Simulation summary

Calculations on a bilayer of GaSe-type In2SSe (S-In-In-Se from the bottom) midway between AbbA BaaB and AbbA CbbC stacking (site order: bottom to top, uppercase = anion) with optB86b-vdW (remark: not checked against measurements; sensitive to the choice of valence shells) yield an energy relative to AbbA BaaB stacking of 16.36 meV per unit cell and an interlayer spacing between the facing atomic planes of 3.117 Å.